Simulation summary

Task: estimate the r2SCAN+rVV10 result for the reaction MoO2(acac)2 → MoO2(acac)* + acac* (MoO2(acac)2 = bis(acetylacetonato)dioxomolybdenum) on bare TiN(100) (1.78 nm² cell) (remark: the saddle may be that of another motion).
Answer: QTAIM charge of the reacting Mo atom at the transition state 1.91 e